Compound; Functional; Remark; Rate per path of descending the step by exchange (25 °C) [s⁻¹]; Rate per path of descending the step by exchange (100 °C) [s⁻¹]; Rate per path of descending the step by exchange (250 °C) [s⁻¹]; Rate per path of descending the step by exchange (400 °C) [s⁻¹]
one adsorbed Rh atom at a B-type step (triangular microfacet) of Rh(111) with an alternating Rh–Mg step edge; transition-state theory on RPBE with PBEsol's prefactor; "the same calculation in r2SCAN+rVV10 missed its lab check on barriers; the adatom is metastable, as it's lower once it enters or rearranges the surface; the added element's arrangement is assumed; the prefactor is assumed, and may be tenfold off"; 2e+07; 2e+08; 2.9e+09; 1.2e+10
isolated Cu adatom at an Co-alloyed A-type step edge on Cu(111) (Co in alternate edge sites); transition-state theory on PBEsol; "the same calculation in r2SCAN+rVV10 missed its lab check on barriers; the added element's arrangement is assumed; the prefactor is assumed, and may be tenfold off"; 190000; 4.8e+06; 2e+08; 1.5e+09
one adsorbed Ir atom at a B-type step (triangular microfacet) of Ir(111) with an alternating Ir–Ta step edge; transition-state theory on RPBE with r2SCAN+rVV10's prefactor; "the same calculation in r2SCAN+rVV10 missed its lab check on barriers; the added element's arrangement is assumed; the prefactor is assumed, and may be tenfold off"; 1300; 97000; 1.3e+07; 2e+08